Simulation summary

Sr3Mn4Hg2P6 [C2/m] / HSE06 / calculated least direct gap: 1.27 eV / calculated band gap with spin-orbit coupling: 0.96 eV